MgO [Fm-3m], under (111)[11-2] shear, all other stress components relaxed by r²SCAN (remark: past the first instability in r2SCAN) => lowest phonon frequency at 21% shear strain (small-supercell wavevectors, translational modes excluded, negative if imaginary) -1.91 THz, lowest phonon frequency at 35% shear strain (small-supercell wavevectors, translational modes excluded, negative if imaginary) -9.10 THz
C [Fd-3m], isotropic in-plane tensile strain, (110) orientation, out-of-plane lattice spacing optimized by r²SCAN => lowest phonon frequency at 14% biaxial strain (small-supercell wavevectors, translational modes excluded, negative if imaginary) 12.38 THz
InP [F-43m], under uniaxial strain perpendicular to (110), in-plane lattice parameters fixed by r²SCAN => lowest phonon frequency at 21% tensile strain (small-supercell wavevectors, translational modes excluded, negative if imaginary) 1.01 THz
TiN [Fm-3m], in shear on (111) along [-1-12], other stresses relaxed by r²SCAN (remark: past the first instability in r2SCAN) => lowest phonon frequency at 17.5% shear strain (small-supercell wavevectors, translational modes excluded, negative if imaginary) -1.96 THz, lowest phonon frequency at 21% shear strain (small-supercell wavevectors, translational modes excluded, negative if imaginary) -4.10 THz
MoSi<sub>2</sub> [I4/mmm], C11b crystal, pulled along [001], hydrostatic confining pressure held at 4 GPa, other stresses relaxed, stress and strain exclude the hydrostatic preload by r²SCAN (remark: past the first instability in r2SCAN) => lowest phonon frequency at 12.5% tensile strain (small-supercell wavevectors, translational modes excluded, negative if imaginary) -3.20 THz, lowest phonon frequency at 15% tensile strain (small-supercell wavevectors, translational modes excluded, negative if imaginary) -4.36 THz
CoSi<sub>2</sub> [Fm-3m], C1 fluorite lattice, fully relaxed shear along [110] on the (001) plane by r²SCAN (remark: the structure may change to another form before the highest stress; past the first instability in r2SCAN) => lowest phonon frequency at 14.9% shear strain (small-supercell wavevectors, translational modes excluded, negative if imaginary) -1.77 THz, lowest phonon frequency at 21% shear strain (small-supercell wavevectors, translational modes excluded, negative if imaginary) -2.67 THz, lowest phonon frequency at 35% shear strain (small-supercell wavevectors, translational modes excluded, negative if imaginary) -4.55 THz
CaF<sub>2</sub> [Fm-3m], C1 fluorite lattice, fully relaxed shear along [110] on the (001) plane by r²SCAN (remark: past the first instability in r2SCAN) => lowest phonon frequency at 21% shear strain (small-supercell wavevectors, translational modes excluded, negative if imaginary) -2.16 THz, lowest phonon frequency at 24.5% shear strain (small-supercell wavevectors, translational modes excluded, negative if imaginary) -2.95 THz
Cu [Fm-3m], [111] tensile test under a steady hydrostatic tensile preload of 2 GPa, otherwise free to deform, stress and strain zeroed after preloading by r²SCAN (remark: past the first instability in r2SCAN) => lowest phonon frequency at 12.5% tensile strain (small-supercell wavevectors, translational modes excluded, negative if imaginary) 1.43 THz, lowest phonon frequency at 15% tensile strain (small-supercell wavevectors, translational modes excluded, negative if imaginary) 0.52 THz, lowest phonon frequency at 17.5% tensile strain (small-supercell wavevectors, translational modes excluded, negative if imaginary) -1.11 THz
RuAl [Pm-3m], in shear on (112) along [-1-11], other stresses relaxed by r²SCAN (remark: past the first instability in r2SCAN) => lowest phonon frequency at 24.5% shear strain (small-supercell wavevectors, translational modes excluded, negative if imaginary) -2.39 THz
Nb [Im-3m], in shear on (123) along [-1-11], other stresses relaxed by r²SCAN (remark: the structure may change to another form before the highest stress) => lowest phonon frequency at 21% shear strain (small-supercell wavevectors, translational modes excluded, negative if imaginary) 1.15 THz
Ir [Fm-3m], under a constant hydrostatic pressure of 8 GPa, in shear on (111) along [11-2], other stresses relaxed, stress and strain counted from the hydrostatic state by r²SCAN (remark: past the first instability in r2SCAN) => lowest phonon frequency at 12.2% shear strain (small-supercell wavevectors, translational modes excluded, negative if imaginary) -1.28 THz
CeO<sub>2</sub> [Fm-3m], C1 fluorite lattice, fully relaxed shear along [11-2] on the (111) plane by r²SCAN (remark: past the first instability in r2SCAN) => lowest phonon frequency at 21% shear strain (small-supercell wavevectors, translational modes excluded, negative if imaginary) -2.06 THz, lowest phonon frequency at 24.5% shear strain (small-supercell wavevectors, translational modes excluded, negative if imaginary) -2.99 THz, lowest phonon frequency at 28% shear strain (small-supercell wavevectors, translational modes excluded, negative if imaginary) -3.73 THz
Fe [Im-3m], under (001)[100] shear, all other stress components relaxed by PBEsol => lowest phonon frequency at 17.5% shear strain (small-supercell wavevectors, translational modes excluded, negative if imaginary) 3.93 THz
Ge [Fd-3m], in tension along [111], other stresses relaxed by r²SCAN => lowest phonon frequency at 15% tensile strain (small-supercell wavevectors, translational modes excluded, negative if imaginary) 2.13 THz
GaAs [F-43m], tensile axis ∥ [211], all other σ<sub>ij</sub> = 0 by r²SCAN => lowest phonon frequency at 15% tensile strain (small-supercell wavevectors, translational modes excluded, negative if imaginary) 2.01 THz
WSi2 [I4/mmm], C11b structure, in shear on (001) along [100], other stresses relaxed by r²SCAN => lowest phonon frequency at 14% shear strain (small-supercell wavevectors, translational modes excluded, negative if imaginary) 2.91 THz, lowest phonon frequency at 21% shear strain (small-supercell wavevectors, translational modes excluded, negative if imaginary) 0.91 THz
Al [Fm-3m], isotropic in-plane tensile strain, (100) orientation, out-of-plane lattice spacing optimized by r²SCAN => lowest phonon frequency at 8% biaxial strain (small-supercell wavevectors, translational modes excluded, negative if imaginary) 1.13 THz
Rh [Fm-3m], under uniaxial strain perpendicular to (111), in-plane lattice parameters fixed by r²SCAN (remark: run without spin, though a magnetic state lies lower at the highest stress; past the first instability in r2SCAN) => lowest phonon frequency at 12% tensile strain (small-supercell wavevectors, translational modes excluded, negative if imaginary) -1.64 THz, lowest phonon frequency at 15% tensile strain (small-supercell wavevectors, translational modes excluded, negative if imaginary) -2.41 THz
Mo [Im-3m], under uniaxial strain perpendicular to (100), in-plane lattice parameters fixed by r²SCAN (remark: past the first instability in r2SCAN) => lowest phonon frequency at 12% tensile strain (small-supercell wavevectors, translational modes excluded, negative if imaginary) -0.56 THz, lowest phonon frequency at 21% tensile strain (small-supercell wavevectors, translational modes excluded, negative if imaginary) -3.16 THz
W [Im-3m], tensile axis ∥ [110], all other σ<sub>ij</sub> = 0 by r²SCAN => lowest phonon frequency at 15% tensile strain (small-supercell wavevectors, translational modes excluded, negative if imaginary) 2.23 THz, lowest phonon frequency at 20% tensile strain (small-supercell wavevectors, translational modes excluded, negative if imaginary) 1.02 THz
Ta [Im-3m], isotropic in-plane tensile strain, (100) orientation, out-of-plane lattice spacing optimized by r²SCAN => lowest phonon frequency at 3.5% biaxial strain (small-supercell wavevectors, translational modes excluded, negative if imaginary) 1.45 THz
La2O3 [P-3m1], A-type structure, in tension along [0001], other stresses relaxed by r²SCAN => lowest phonon frequency at 15% tensile strain (small-supercell wavevectors, translational modes excluded, negative if imaginary) 1.38 THz
TiSi2 [Fddd], C54 structure, axes b < a < c, in biaxial tension in (010), equal strains in the plane, free along its normal by r²SCAN (remark: past the first instability in r2SCAN) => lowest phonon frequency at 10% biaxial strain (small-supercell wavevectors, translational modes excluded, negative if imaginary) 2.60 THz
Si<sub>3</sub>N<sub>4</sub> [P6<sub>3</sub>/m], isostructural with β-Si<sub>3</sub>N<sub>4</sub>, uniaxial deformation normal to the (11-20) plane, Poisson contraction not allowed by r²SCAN => lowest phonon frequency at 18% tensile strain (small-supercell wavevectors, translational modes excluded, negative if imaginary) 5.34 THz